First-principles data

When ScBr3* + Al* → ScBr2* + AlBr* on the Al/Sc-terminated Al3Sc(111) surface is calculated with harmonic transition-state theory on RPBE//rev-vdW-DF2, the log10 of the forward rate constant in s⁻¹ (200 °C, per site at unit coverages) is 5.0, the log10 of the forward rate constant in s⁻¹ (300 °C, per site at unit coverages) is 6.3, the log10 of the forward rate constant in s⁻¹ (400 °C, per site at unit coverages) is 7.2 and the log10 of the backward rate constant in s⁻¹ (300 °C, per site at unit coverages) is 10.3.
When the band of the C-H stretch of CH2 bonded to C and N (the higher in wavenumber of 2 such; 2 modes per cell) at the reacting site after the step Hf(NEtMe)4 → Hf(NEtMe)3* + NEtMe* on pristine Si(100) in the p(2×2) asymmetric-dimer structure (1.2 nm² cell) is calculated with PBEsol (remark: the product may have lower forms), the mean length of the stretching bonds is 1.108 Å.
When a Zn atom (bonded to 4 O; 2.56 Å from the defect) at interstitial H (charge -1; as a hydroxyl; nearest metals Zn at 2.4 Å, Zn at 2.5 Å, Zn at 2.6 Å, In at 3.1 Å and Ga at 3.3 Å) in a-InGaZnO4 at a low density of 5.24 g/cm³ is calculated with LAK on r2SCAN geometries (remark: such values missed their lab check; a learned potential made the glass; metals trap two of the electrons, and in HSE06 such forms are almost never as stable as charge +1; includes a lasting rearrangement of the glass), the quadrupole coupling C_Q of ⁶⁷Zn is -32.0 MHz.
We ran RPBE on GaAs (F-43m) (in tension along [110], other stresses relaxed) (remark: not checked against measurements) and found that its engineering tensile strain at the peak stress is 25 %.